organosilicate glass (SiCOH) with two methyl groups to three Si (modelled as Si27C18O45H54), reaction Si-O + NH3 → Si-NH2 + H-O of one molecule with one Si-O bond, at one 1.63 Å bond picked as typical, with the attacked Si bonded to 3 O and 1 C, and the leaving O to 2 Si at an angle of 148° to the bond, in the product / r2SCAN+rVV10 (remark: the glass is a bond-switching model) / Si–O distance for the scissile bond (attacked to departing atom) 3.10 Å / separation between the Si under attack and the incoming molecule's N 1.69 Å / distance between the N of the molecule and the transferred H 3.55 Å / O···H distance (leaving atom to transferred atom) 0.97 Å
normal-density amorphous SiO₂ generated by bond switching, reaction Si-O + H2O → Si-OH + H-O of one molecule with one Si-O bond, at one 1.61 Å bond picked as typical, with the attacked Si bonded to 4 O, and the leaving O to 2 Si at an angle of 166° to the bond, with the molecule beside it, before it reacts / r2SCAN+rVV10 (remark: the glass is a bond-switching model) / Si–O distance for the scissile bond (attacked to departing atom) 1.60 Å / separation between the Si under attack and the incoming molecule's O 5.00 Å / distance between the O of the molecule and the transferred H 0.97 Å / O···H distance (leaving atom to transferred atom) 4.05 Å
amorphous phase of Si₂N₂O, reaction Si-O + H2O → Si-OH + H-O of one molecule with one Si-O bond, at one 1.64 Å bond picked as typical, with the attacked Si bonded to 1 O and 3 N, and the leaving O to 2 Si at an angle of 114° to the bond, with the molecule beside it, before it reacts / r2SCAN+rVV10 (remark: a learned potential made the glass; other bonds change too) / Si–O distance for the scissile bond (attacked to departing atom) 1.63 Å / separation between the Si under attack and the incoming molecule's O 3.08 Å / distance between the O of the molecule and the transferred H 0.99 Å / O···H distance (leaving atom to transferred atom) 2.50 Å